* tricalcium dibismuthide (P3̄m1, no. 164): r2SCAN+rVV10 and r2SCAN wavenumber of the most intense infrared band 130 cm⁻¹, IR intensity of the most intense mode 458 km/mol, total intensity of the IR-active modes 1150 km/mol, highest polar LO phonon frequency 196 cm⁻¹
* 3R-copper indium oxide: r2SCAN wavenumber of the most intense infrared band 379 cm⁻¹, IR intensity of the most intense mode 1057 km/mol, total intensity of the IR-active modes 1738 km/mol, highest polar LO phonon frequency 715 cm⁻¹
* K₂C₄O₂S₂·2H₂O (P2₁/c, no. 14): r2SCAN+rVV10 and r2SCAN wavenumber of the most intense infrared band 1589 cm⁻¹, IR intensity of the most intense mode 2358 km/mol, total intensity of the IR-active modes 10134 km/mol, highest polar LO phonon frequency 3665 cm⁻¹
* Mg₂BaP₂ (P3̄m1, no. 164): r2SCAN+rVV10 and r2SCAN wavenumber of the most intense infrared band 289 cm⁻¹, IR intensity of the most intense mode 1587 km/mol, total intensity of the IR-active modes 2669 km/mol, highest polar LO phonon frequency 372 cm⁻¹
* NdTlSe₂ (R3̄m, no. 166): r2SCAN+rVV10 and r2SCAN wavenumber of the most intense infrared band 123 cm⁻¹, IR intensity of the most intense mode 731 km/mol, total intensity of the IR-active modes 1067 km/mol, highest polar LO phonon frequency 195 cm⁻¹
* AuLaO₂ (Immm, no. 71): r2SCAN wavenumber of the most intense infrared band 540 cm⁻¹, IR intensity of the most intense mode 1175 km/mol, total intensity of the IR-active modes 2573 km/mol, highest polar LO phonon frequency 670 cm⁻¹
* Ag₂CaBaAs₂ (P3̄m1, no. 164): r2SCAN+rVV10 and r2SCAN wavenumber of the most intense infrared band 173 cm⁻¹, IR intensity of the most intense mode 671 km/mol, total intensity of the IR-active modes 1543 km/mol, highest polar LO phonon frequency 216 cm⁻¹
* rock salt calcium monoselenide: r2SCAN+rVV10 and r2SCAN wavenumber of the most intense infrared band 186 cm⁻¹, IR intensity of the most intense mode 596 km/mol, total intensity of the IR-active modes 596 km/mol, highest polar LO phonon frequency 269 cm⁻¹ [measured: zone-centre LO phonon 220 cm⁻¹]
* KCoPO4·H2O (Pc): r2SCAN+U and HSE06 wavenumber of the most intense infrared band 3500 cm⁻¹, IR intensity of the most intense mode 1325 km/mol, total intensity of the IR-active modes 6589 km/mol, highest polar LO phonon frequency 3535 cm⁻¹
* SnAl₂O₅ (Cmcm, no. 63): r2SCAN wavenumber of the most intense infrared band 566 cm⁻¹, IR intensity of the most intense mode 1564 km/mol, total intensity of the IR-active modes 6122 km/mol, highest polar LO phonon frequency 917 cm⁻¹
* valentinite (diantimony trioxide): r2SCAN wavenumber of the most intense infrared band 389 cm⁻¹, IR intensity of the most intense mode 1496 km/mol, total intensity of the IR-active modes 4690 km/mol, highest polar LO phonon frequency 714 cm⁻¹
* InCa₃Na₃P₄ (P6₃mc, no. 186): r2SCAN wavenumber of the most intense infrared band 176 cm⁻¹, IR intensity of the most intense mode 1283 km/mol, total intensity of the IR-active modes 4752 km/mol, highest polar LO phonon frequency 348 cm⁻¹
* Mn₂SrAs₂ (I4/mmm, no. 139): r2SCAN and HSE06 wavenumber of the most intense infrared band 215 cm⁻¹, IR intensity of the most intense mode 501 km/mol, total intensity of the IR-active modes 977 km/mol, highest polar LO phonon frequency 248 cm⁻¹
* Bi₂Y₂O₇ (Cm, no. 8): r2SCAN wavenumber of the most intense infrared band 412 cm⁻¹, IR intensity of the most intense mode 1074 km/mol, total intensity of the IR-active modes 9194 km/mol, highest polar LO phonon frequency 645 cm⁻¹
* NiMgCaH₄ (P2₁3, no. 198): r2SCAN wavenumber of the most intense infrared band 1558 cm⁻¹, IR intensity of the most intense mode 1827 km/mol, total intensity of the IR-active modes 5305 km/mol, highest polar LO phonon frequency 1653 cm⁻¹
* alpha-cristobalite GeO2 (P41212): r2SCAN wavenumber of the most intense infrared band 846 cm⁻¹, IR intensity of the most intense mode 812 km/mol, total intensity of the IR-active modes 1762 km/mol, highest polar LO phonon frequency 963 cm⁻¹
* CoMgO₃ (P1̄, no. 2): r2SCAN+U and HSE06 wavenumber of the most intense infrared band 527 cm⁻¹, IR intensity of the most intense mode 1003 km/mol, total intensity of the IR-active modes 3493 km/mol, highest polar LO phonon frequency 733 cm⁻¹
* ν-samarium orthoborate: r2SCAN wavenumber of the most intense infrared band 1338 cm⁻¹, IR intensity of the most intense mode 1049 km/mol, total intensity of the IR-active modes 4525 km/mol, highest polar LO phonon frequency 1463 cm⁻¹
* SrSnS2 (P21/c): r2SCAN+rVV10 and r2SCAN wavenumber of the most intense infrared band 207 cm⁻¹, IR intensity of the most intense mode 528 km/mol, total intensity of the IR-active modes 1982 km/mol, highest polar LO phonon frequency 298 cm⁻¹
* Bi₂DyO₄I (P4/mmm, no. 123): r2SCAN wavenumber of the most intense infrared band 258 cm⁻¹, IR intensity of the most intense mode 4796 km/mol, total intensity of the IR-active modes 7567 km/mol, highest polar LO phonon frequency 518 cm⁻¹
* Al₁₄Mg₃O₂₄ (Cm, no. 8): r2SCAN wavenumber of the most intense infrared band 443 cm⁻¹, IR intensity of the most intense mode 2427 km/mol, total intensity of the IR-active modes 30215 km/mol, highest polar LO phonon frequency 920 cm⁻¹
* SnTiF₆ (C2/c, no. 15): r2SCAN wavenumber of the most intense infrared band 495 cm⁻¹, IR intensity of the most intense mode 920 km/mol, total intensity of the IR-active modes 4764 km/mol, highest polar LO phonon frequency 696 cm⁻¹
* ZnMgSrF₆ (P3̄1c, no. 163): r2SCAN wavenumber of the most intense infrared band 376 cm⁻¹, IR intensity of the most intense mode 670 km/mol, total intensity of the IR-active modes 2043 km/mol, highest polar LO phonon frequency 529 cm⁻¹
* 1T-HfSe2 (P-3m1): r2SCAN+rVV10 and r2SCAN wavenumber of the most intense infrared band 105 cm⁻¹, IR intensity of the most intense mode 1076 km/mol, total intensity of the IR-active modes 1115 km/mol, highest polar LO phonon frequency 231 cm⁻¹